DFT results

| compound | space group | system | theory | energy of formation [eV] |
|---|---|---|---|---|
| CaYPd6 | P-6m2 | V_{Pd}^0 defect (site 1 of 2), 24-site supercell, all Δμ = 0 relative to the elemental phases | DFT (PBEsol) | 1.20 |